First-principles data

## gallium on the aluminum site near the Al$_2$O$_3$/Al$_{0.25}$Ga$_{0.75}$N(0001) interface, 4.8 Å into amorphous Al$_2$O$_3$ from interface 1 (Ga face, (0001), of Al$_{0.25}$Ga$_{0.75}$N), site bonded to 4 O
TASK results
remark: one site in one model; a metastable level in HSE06; the same calculation in HSE06 missed its lab check
Fermi level position above the Al$_{0.25}$Ga$_{0.75}$N VBM where the stable charge state changes between 0 and -1: 3.66 eV
Fermi level position above the Al$_{0.25}$Ga$_{0.75}$N VBM where the stable charge state changes between -1 and -2: 3.35 eV

## interstitial O near the interface of SiO$_2$ on the polar faces of Al$_{0.25}$Ga$_{0.75}$N, 5.1 Å into the Al0.25Ga0.75N from interface 2, the N face, (000-1), of Al0.25Ga0.75N against SiO2, bonded to 2 Al + 2 Ga at charge +2, bonded to 3 Al at charge -2
TASK results
remark: one site in one model; includes a wider rearrangement of the stack; the defect moves or rebonds away from this site; the same calculation in HSE06 missed its lab check
Fermi level position above the Al$_{0.25}$Ga$_{0.75}$N VBM where the stable charge state changes between +2 and +1: 0.92 eV
Fermi level position above the Al$_{0.25}$Ga$_{0.75}$N VBM where the stable charge state changes between +1 and 0: 1.09 eV

## nitrogen vacancy with an added hydrogen atom near the interface of Si$_3$N$_4$ deposited on the polar faces of Al$_{0.25}$Ga$_{0.75}$N, in Al$_{0.25}$Ga$_{0.75}$N, 1.4 Å from the metal-polar Al$_{0.25}$Ga$_{0.75}$N(0001)/Si$_3$N$_4$ interface (no. 1)
HISS results
remark: one site in one model; the passivant doesn't stay bonded at the defect; its depth differs with its charge; the same calculation in HSE06 missed its lab check
Fermi level position above the Al$_{0.25}$Ga$_{0.75}$N VBM where the stable charge state changes between +4 and +2: 0.76 eV
Fermi level position above the Al$_{0.25}$Ga$_{0.75}$N VBM where the stable charge state changes between +2 and +1: 3.29 eV
Fermi level position above the Al$_{0.25}$Ga$_{0.75}$N VBM where the stable charge state changes between +1 and 0: 3.15 eV